formula  space group  system  method  remark  E_form [eV]
Pt3Se4S2  R3  neutral S vacancy (site 2 of 2), 36-atom cell, from the pure elements  PBE  doubtful: it includes the strain energy of another functional's geometry  1.39
Nb2S3Te  Pmn21  neutral H in an interstitial position, 24-site supercell, all Δμ = 0 relative to the elemental phases  r²SCAN  doubtful: it includes the strain energy of another functional's geometry  -0.40
ScInAl2N4  P2/m  neutral Sc-on-Al antisite (site 1 of 2), 32-atom cell, from the pure elements  PET-OMAD-S (machine-learned potential)  -  -1.23
WMo3Te8  Imm2  neutral W-on-Mo antisite (site 2 of 2), 24-atom cell, from the pure elements  rev-vdW-DF2  -  0.62
Hf2Ta3Nb3C8  P1  neutral Hf antisite on the Nb site (site 1 of 3), 32-site supercell, all Δμ = 0 relative to the elemental phases  PBE  -  -0.75
indium monosulfide  P-6m2  neutral vacant In site (site 2 of 2), 32-atom supercell at +3% equibiaxial strain parallel to (0001), In-rich growth conditions  PBE+D3(BJ)  -  2.86
MoPt2Si3  Pmc21  neutral vacant Pt site (5-fold site), 24-site supercell, all Δμ = 0 relative to the elemental phases  r²SCAN+rVV10  doubtful: it includes the strain energy of another functional's geometry  2.73
InGa2As3  P3m1  neutral Ga-on-As antisite (site 3 of 6), 36-atom cell, from the pure elements  PBE+D3  doubtful: it includes the strain energy of another functional's geometry  2.00
Pb2SSe  R-3m  neutral vacant S site, 28-site supercell, all Δμ = 0 relative to the elemental phases  PBEsol  -  2.11
AuInO2  R-3m  neutral Au-on-In antisite, 28-atom cell, from the pure elements  LDA  doubtful: it includes the strain energy of another functional's geometry  5.08
InAl2BP4  P3m1  neutral vacant Al site (site 2 of 2), 32-site supercell, all Δμ = 0 relative to the elemental phases  r²SCAN  -  4.25
rock-salt aluminum arsenide  Fm-3m  neutral As antisite on the Al site, in the aluminum-rich limit, using a cell of 54 atoms  r²SCAN  -  1.62
CdHg5Te6  P31m  neutral Cd antisite on the Te site (site 2 of 3), 36-site supercell, all Δμ = 0 relative to the elemental phases  PBEsol  doubtful  1.69
GeSi3O8  Cmmm  neutral O interstitial, 24-atom cell, from the pure elements  PBE  -  4.47
In2AlGaO6  R3  neutral Ga antisite on the In site (site 1 of 2), 40-site supercell, all Δμ = 0 relative to the elemental phases  PBE  -  -0.72
SnSi3C4  P-43m  neutral C antisite on the Si site, 32-site supercell, all Δμ = 0 relative to the elemental phases  PBE  -  4.25